crystal & system & functional & remark & mean bond-vector displacement upon doping in cation plane 7 from the face nearest the dopants [Å] \\
\hline
a free-standing (0001) film of 7 cation layers cut from α (corundum, R-3c) Al2O3 & indexed on a 4.8 × 4.8 × 13.0 Å cell, 2×2 cell, bare, doped with 2 N for O and 1 O vacancy per 78 Å² cell, dopants in the second cation layer & r²SCAN+rVV10 & not checked against measurements; includes a move of the O vacancy to the surface & 0.00 \\